{"formula": "Fe₃Sn", "case": "(0001)-oriented film, t ≈ 8 Å, outermost Sn atoms replaced with Si", "xc": "DFT (PBEsol)", "density of states N(E) averaged over approximately E_F ± 0.2 eV [states/eV per atom]": 0.762, "spin polarisation in the vicinity of the Fermi level [%]": -28.19, "max. atomic spin moment m_s [μ_B]": 2.454}